Calculated properties

We ran B3LYP-D4/C-PCM with 12 explicit outer waters on [Zn(C2H4O7P2)(H2O)4]²⁻ in aqueous solution (octahedral, singlet, ligand bound by 2 phosphoryl O, protonated at alcohol O; ligand, in any protonation state: 1-hydroxyethane-1,1-diphosphonate) and found that its average bond distance between Zn and the phosphoryl O of the ligand is 2.064 Å, its ⟨r(Zn–OH2)⟩ is 2.167 Å, its number of H-bonds donated to outer-shell waters is 4 and its H-bond count with outer waters (solute as acceptor) is 11.